DFT results

## AlICl6 (space group P21)
r2SCAN+rVV10 results
ΔE(VB1–VB2): 0.00 eV

## rhombohedral KLu(SeO4)2 (space group R-3)
r2SCAN results
ΔE(VB1–VB2): 0.00 eV

## high-temperature clinoenstatite (MgSiO3) (space group C2/c)
r2SCAN results
ΔE(VB1–VB2): 0.30 eV

## monoclinic CdGa2SiO6 (space group C2/c)
r2SCAN results
ΔE(VB1–VB2): 0.00 eV